Computed values

Calculations on AlH3(N(CH3)3) adsorbed on Al-terminated Al3Ti(110) precovered with 6.4 I per nm² (1.4 nm² cell) with optB88-vdW//rev-vdW-DF2 (remark: the same calculation in rev-vdW-DF2 missed its lab check on clean surfaces; an adsorbed state may be short-lived; the layer has a lower arrangement that the search missed) yield an E_ads (negative if bound) of -1.21 eV.
Calculations on Sn(NMe2)4 adsorbed on aminated monoclinic HfO2(001), with 3.8 bridging NH2 and 3.8 bridging OH per nm² (coverage 0.95 per nm², intact) with HSE06-D3//r2SCAN+rVV10 (remark: not checked against measurements; the surface is metastable, as it has a lower form; at best metastable, as a reacted form is lower in r2SCAN+rVV10) yield an adsorption energy E_ads (negative = exothermic) of -1.32 eV.
With ωB97M-V//r2SCAN+rVV10, we obtain for atomic N adsorbed on fluorinated MgO(111), with 13.1 bridging F per nm² (coverage 1.09 per nm²) (remark: not checked against measurements) an adsorption energy E_ads (negative = exothermic) of -0.06 eV and an E_ads (vs. ½ N2) of 4.95 eV.
With r2SCAN+rVV10, we obtain for Si2Cl6 adsorbate on an unpassivated Si0.5Ge0.5(100) substrate, p(2×2) buckled-dimer reconstruction (coverage 0.82 per nm², intact) (remark: this method missed its lab check; one random arrangement of the alloy; at best metastable, as a reacted form is lower in r2SCAN+rVV10) an adsorption energy E_ads (negative = exothermic) of -0.74 eV.